DFT results

Compound	Space group	System	experimental value	Functional	Result
GaNaGeS4	I-4	B_Ge center, substituted fraction x = 1/4	-	DFT-r2SCAN	net spin magnetic moment per cell 1 Bohr magnetons; highest spin magnetic moment among all atomic sites 0.118 Bohr magnetons
corundum-type In2S3	-	Cu_In center, substituted fraction x = 1/12	undoped In2S3 (β, I41/amd): band gap 2.0 eV	DFT-r2SCAN	theoretical largest spacing between adjacent energy levels near the Fermi level 0.447 eV; theoretical E_gap (HOMO-LUMO) 0.386 eV